According to LAK on r²SCAN geometries, an In atom (neighbours O at 2.09, 2.15, 2.18, 2.36, 2.36 and 2.41 Å; nearest metal Zn at 2.93 Å; 5.06 Å from the defect) at an O vacancy holding one H (charge 0; as H on metal; the missing O was bonded to 1 In, 1 Ga and 2 Zn; nearest metals Ga at 1.8 Å, Zn at 2.1 Å, In at 2.4 Å, Zn at 2.6 Å and Ga at 2.6 Å) in InGaZnO4 (amorphous, quench rate = 270 K/ps) (remark: a learned potential made the glass; this form is never the stable one in HSE06) has a site-projected s spin magnetisation (PAW sphere) of 0.001 electrons, a p spin population ρ_p inside the atom's PAW sphere of 0.001 electrons and an atomic d spin population ρ_d within the PAW radius of 0.000 electrons. At the r2SCAN meta-GGA level, an O atom (neighbours Ga at 1.86 Å (which has 3 O), Ga at 1.86 Å (5 O), Ga at 2.00 Å (6 O); 2.69 Å from the defect) at an O vacancy (charge +1; the missing O was bonded to 3 Ga; nearest metals Ga at 1.7 Å, Ga at 1.9 Å, Ga at 2.1 Å, Ga at 2.8 Å and Zn at 3.1 Å) in gallium zinc oxide (amorphous, 5 Ga per 1 Zn) (remark: a learned potential made the glass; this form is never the stable one in HSE06) shows a site-projected s spin magnetisation (PAW sphere) of 0.006 electrons and a p spin population ρ_p inside the atom's PAW sphere of 0.033 electrons. According to LAK on r²SCAN geometries, an In atom (neighbours O at 2.10, 2.12, 2.19, 2.23, 2.26 and 2.38 Å; nearest metal Ga at 2.98 Å; 4.91 Å from the defect) at an O vacancy (charge +1; the missing O was bonded to 2 Ga and 1 Zn; nearest metals Ga at 1.8 Å, Zn at 2.0 Å, In at 2.5 Å, Ga at 3.0 Å and Zn at 3.2 Å) in amorphous 2:3:1 indium-gallium-zinc oxide (remark: a learned potential made the glass; it may ionize in a larger cell; this form is never the stable one in HSE06) has a site-projected s spin magnetisation (PAW sphere) of 0.007 electrons, a p spin population ρ_p inside the atom's PAW sphere of 0.002 electrons and an atomic d spin population ρ_d within the PAW radius of 0.000 electrons. According to LAK on r²SCAN geometries, an O atom (neighbours Ga at 1.82 Å (which has 3 O), Zn at 1.93 Å (4 O), Zn at 2.09 Å (4 O); 2.88 Å from the defect) at an O vacancy (charge +1; the missing O was bonded to 1 Ga and 3 Zn; nearest metals Ga at 1.7 Å, Zn at 1.9 Å, Zn at 2.2 Å, Zn at 2.7 Å and Zn at 3.3 Å) in amorphous Ga-Zn oxide (Ga:Zn = 1:5) (remark: a learned potential made the glass; the structure isn't a minimum in HSE06; this form is never the stable one in HSE06) has a site-projected s spin magnetisation (PAW sphere) of 0.004 electrons and a p spin population ρ_p inside the atom's PAW sphere of 0.076 electrons. According to HSE06 on r²SCAN geometries, an O atom (neighbours Ga at 1.85 Å (which has 4 O), Ga at 1.85 Å (3 O), Zn at 1.96 Å (4 O); 3.36 Å from the defect) at an O vacancy (charge +1; the missing O was bonded to 3 Ga; nearest metals Ga at 1.8 Å, Ga at 2.0 Å, Ga at 2.1 Å, Zn at 3.3 Å and Zn at 3.6 Å) in amorphous Ga-Zn oxide (Ga:Zn = 1:1) (remark: a learned potential made the glass; this form is never the stable one in HSE06) has a site-projected s spin magnetisation (PAW sphere) of 0.008 electrons and a p spin population ρ_p inside the atom's PAW sphere of 0.063 electrons. According to r2SCAN meta-GGA, a Ga atom (neighbours O at 1.84, 1.87, 1.87 and 1.89 Å; nearest metal Ga at 3.09 Å; 4.93 Å from the defect) at an O vacancy holding one H (charge 0; as H on metal; the missing O was bonded to 3 Ga; nearest metals Ga at 1.9 Å, Ga at 2.0 Å, Ga at 3.0 Å, Ga at 3.0 Å and Ga at 3.0 Å) in Ga2O3 in the amorphous state (remark: a learned potential made the glass; this form is never the stable one in HSE06) has a site-projected s spin magnetisation (PAW sphere) of 0.009 electrons, a p spin population ρ_p inside the atom's PAW sphere of 0.005 electrons and an atomic d spin population ρ_d within the PAW radius of 0.001 electrons. According to HSE06 on r²SCAN geometries, a Zn atom (neighbours O at 1.86, 1.86 and 1.98 Å; nearest metal Zn at 3.01 Å; 2.18 Å from the defect) at an O vacancy (charge +1; the missing O was bonded to 2 In, 1 Ga and 1 Zn; nearest metals In at 1.9 Å, Zn at 2.2 Å, Ga at 2.3 Å, In at 2.8 Å and Zn at 3.7 Å) in amorphous 2:1:3 indium-gallium-zinc oxide (remark: a learned potential made the glass; this form is never the stable one in HSE06) has a site-projected s spin magnetisation (PAW sphere) of 0.002 electrons, a p spin population ρ_p inside the atom's PAW sphere of 0.012 electrons and an atomic d spin population ρ_d within the PAW radius of 0.012 electrons. According to HSE06 on r²SCAN geometries, an In atom (neighbours O at 2.11, 2.14, 2.15, 2.18 and 2.20 Å; nearest metal In at 3.13 Å; 2.02 Å from the defect) at an O vacancy (charge +1; the missing O was bonded to 3 In; nearest metals In at 2.0 Å, In at 2.0 Å, In at 2.2 Å, Ga at 3.5 Å and Zn at 3.7 Å) in amorphous 3:1:2 indium-gallium-zinc oxide (remark: a learned potential made the glass; this form is never the stable one in HSE06) has a site-projected s spin magnetisation (PAW sphere) of 0.031 electrons, a p spin population ρ_p inside the atom's PAW sphere of 0.026 electrons and an atomic d spin population ρ_d within the PAW radius of 0.010 electrons. According to HSE06 on r²SCAN geometries, an In atom (neighbours O at 2.10, 2.18, 2.32 and 2.35 Å; H at 2.04 Å; nearest metal Ga at 2.95 Å; 1.84 Å from the defect) at an O vacancy holding one H (charge 0; as H on metal; the missing O was bonded to 1 In, 1 Ga and 1 Zn; nearest metals Ga at 1.7 Å, In at 1.8 Å, Zn at 2.1 Å, Ga at 3.5 Å and Zn at 3.6 Å) in amorphous 1:4:1 indium-gallium-zinc oxide (remark: a learned potential made the glass; it may ionize in a larger cell; this form is never the stable one in HSE06) has a site-projected s spin magnetisation (PAW sphere) of 0.066 electrons, a p spin population ρ_p inside the atom's PAW sphere of 0.043 electrons and an atomic d spin population ρ_d within the PAW radius of 0.010 electrons. At the r2SCAN meta-GGA level, a Zn atom (neighbours O at 1.84, 1.91 and 2.01 Å; nearest metal Zn at 2.90 Å; 1.96 Å from the defect) at an O vacancy (charge +1; the missing O was bonded to 2 In and 2 Zn; nearest metals Zn at 2.0 Å, In at 2.1 Å, In at 2.3 Å, Zn at 2.4 Å and In at 3.2 Å) in amorphous 1:1:2 indium-gallium-zinc oxide (remark: a learned potential made the glass; this form is never the stable one in HSE06) shows a site-projected s spin magnetisation (PAW sphere) of 0.006 electrons, a p spin population ρ_p inside the atom's PAW sphere of 0.018 electrons and an atomic d spin population ρ_d within the PAW radius of 0.017 electrons. According to LAK on r²SCAN geometries, an O atom (neighbours Zn at 1.95 Å (which has 4 O), Zn at 1.98 Å (4 O), Zn at 2.02 Å (4 O), In at 2.27 Å (4 O); 2.96 Å from the defect) at an O vacancy (charge +1; the missing O was bonded to 2 In and 1 Zn; nearest metals Zn at 1.8 Å, In at 2.2 Å, In at 2.3 Å, Zn at 3.2 Å and Zn at 3.3 Å) in amorphous In-Zn oxide (In:Zn = 1:3) (remark: a learned potential made the glass; it may ionize in a larger cell; this form is never the stable one in HSE06) has a site-projected s spin magnetisation (PAW sphere) of 0.007 electrons and a p spin population ρ_p inside the atom's PAW sphere of 0.062 electrons. According to HSE06 on r²SCAN geometries, an In atom (neighbours O at 2.06, 2.12, 2.15, 2.17, 2.17 and 2.27 Å; nearest metal In at 3.11 Å; 3.91 Å from the defect) at an O vacancy (charge +1; the missing O was bonded to 1 In and 3 Zn; nearest metals Zn at 1.8 Å, In at 2.0 Å, Zn at 2.5 Å, Zn at 2.8 Å and Zn at 3.7 Å) in amorphous 5:1:6 indium-gallium-zinc oxide (remark: a learned potential made the glass; it may ionize in a larger cell; this form is never the stable one in HSE06) has a site-projected s spin magnetisation (PAW sphere) of 0.001 electrons, a p spin population ρ_p inside the atom's PAW sphere of 0.001 electrons and an atomic d spin population ρ_d within the PAW radius of 0.001 electrons. According to r2SCAN meta-GGA, a Ga atom (neighbours O at 1.88, 1.93 and 1.97 Å; H at 1.84 Å; nearest metal Ga at 2.93 Å; 1.84 Å from the defect) with the most spin in its sphere at an O vacancy holding one H (charge 0; as H on metal; the missing O was bonded to 2 Ga and 2 Zn; nearest metals Ga at 1.9 Å, Zn at 2.1 Å, Ga at 2.1 Å, Zn at 3.2 Å and Ga at 3.2 Å) in gallium zinc oxide (amorphous, 2 Ga per 1 Zn) (remark: a learned potential made the glass; this form is never the stable one in HSE06) has a site-projected s spin magnetisation (PAW sphere) of 0.118 electrons, a p spin population ρ_p inside the atom's PAW sphere of 0.104 electrons and an atomic d spin population ρ_d within the PAW radius of 0.005 electrons. At the HSE06 on r²SCAN geometries level, a Ga atom (neighbours O at 1.80, 1.81, 1.89 and 1.89 Å; nearest metal Ga at 3.09 Å; 2.49 Å from the defect) at interstitial H (charge 0; as H on metal; nearest metals Zn at 1.9 Å, Zn at 2.5 Å, Ga at 2.5 Å, Zn at 2.7 Å and Ga at 3.0 Å) in amorphous In-Ga-Zn oxide (In:Ga:Zn = 1:3:2) (remark: a learned potential made the glass; the structure isn't a minimum in HSE06; this form is never the stable one in HSE06) shows a site-projected s spin magnetisation (PAW sphere) of -0.003 electrons, a p spin population ρ_p inside the atom's PAW sphere of -0.004 electrons and an atomic d spin population ρ_d within the PAW radius of 0.000 electrons. According to HSE06 on r²SCAN geometries, an In atom (neighbours O at 2.11, 2.12, 2.17, 2.18 and 2.22 Å; nearest metal Ga at 3.00 Å; 2.24 Å from the defect) at an O vacancy (charge +1; the missing O was bonded to 4 In; nearest metals In at 2.1 Å, In at 2.2 Å, In at 2.6 Å, In at 2.6 Å and In at 3.7 Å) in amorphous In-Ga-Zn oxide (In:Ga:Zn = 3:1:1) (remark: a learned potential made the glass; the structure isn't a minimum in HSE06; it may ionize in a larger cell; this form is never the stable one in HSE06) has a site-projected s spin magnetisation (PAW sphere) of 0.030 electrons, a p spin population ρ_p inside the atom's PAW sphere of 0.019 electrons and an atomic d spin population ρ_d within the PAW radius of 0.006 electrons. According to r2SCAN meta-GGA, a Zn atom (neighbours O at 1.93, 2.03, 2.05 and 2.10 Å; H at 1.76 Å; nearest metal In at 3.02 Å; 1.76 Å from the defect) at interstitial H (charge 0; as H on metal; nearest metals Zn at 1.8 Å, Zn at 1.8 Å, In at 3.0 Å, In at 3.1 Å and Zn at 3.2 Å) in amorphous In-Zn oxide (In:Zn = 1:2) (remark: a learned potential made the glass; the structure isn't a minimum in HSE06; this form is never the stable one in HSE06) has a site-projected s spin magnetisation (PAW sphere) of -0.008 electrons, a p spin population ρ_p inside the atom's PAW sphere of 0.000 electrons and an atomic d spin population ρ_d within the PAW radius of 0.070 electrons.